Calculated properties

r2SCAN+rVV10 predicts that orthorhombic SrZnH (Pnma, no. 62) has a share of sunlight that a flat surface absorbs of 53 %, a plasmonic quality −ε1/ε2 at 633 nm of 0.00, a reflectance at 633 nm of 44 %, a transmittance of daylight through a film 10 nm thick of 48 % and a contrast of the reflectance between polarisations at 633 nm of 18 points.